First-principles data

## (1 0 0)-oriented tetragonal MnFeNi2 surface [No. 119], 7.1 Å film
DFT-PBE results
remark: doubtful
spin polarisation in the vicinity of the Fermi level: -49.97 %

## tetragonal Fe2Co3Ni3 [No. 115], Pt substituting for Co (next to 2 Co, 4 Fe and 6 Ni), 1 in 12
DFT-PBEsol results
remark: doubtful: the average over energy may be far from the value at the Fermi level itself, and can even change the other way
spin polarisation in the vicinity of the Fermi level: -42.63 %

## (11-20)-oriented hexagonal CoAg surface [No. 187], 8.1 Å film
DFT-PBE results
spin polarisation in the vicinity of the Fermi level: -62.55 %
max. atomic spin moment ms: 1.841 μ_B

## Ni3Fe, (111) slab, about 8 Å thick
DFT-PBE results
remark: doubtful
spin polarisation in the vicinity of the Fermi level: -68.54 %

## cubic Mn6Ni16Ge7 [No. 225]
DFT-PBEsol results
remark: doubtful: the average over energy may be far from the value at the Fermi level itself, and can even change the other way
spin polarisation in the vicinity of the Fermi level: -11.89 %

## CoFe, (100) slab, about 8 Å thick
DFT-r2SCAN results
remark: doubtful
spin polarisation in the vicinity of the Fermi level: -54.46 %

## Pd2Au3, (100) slab, about 8 Å thick ({211} on the underlying cubic axes), with Co for the outermost Pd
DFT-PBEsol results
spin polarisation in the vicinity of the Fermi level: -66.39 %
max. atomic spin moment ms: 1.993 μ_B

## (10-10)-oriented NiAs-type CrSb surface, 7.0 Å film
DFT-PBE results
remark: doubtful: a reported test of magnetic order or of stability may not show what is said of it
spin polarisation in the vicinity of the Fermi level: 61.65 %

## cubic Co3RhAl4 [No. 229], Fe substituting for Al, 1 in 16
DFT-PBE results
spin polarisation in the vicinity of the Fermi level: 10.66 %

## L21 TiCo2Sn, Ni substituting for Co, 25% Ni
DFT-PBE results
remark: doubtful: the average over energy may be far from the value at the Fermi level itself, and can even change the other way
spin polarisation in the vicinity of the Fermi level: -12.00 %

## Ti3Cr2N5 [C2/m]
LAK results
spin polarisation in the vicinity of the Fermi level: -13.30 %
max. atomic spin moment ms: 2.505 μ_B

## rhombohedral YTiO3 [No. 161]
DFT-PBE results
remark: doubtful: the average over energy may be far from the value at the Fermi level itself, and can even change the other way
spin polarisation in the vicinity of the Fermi level: 78.40 %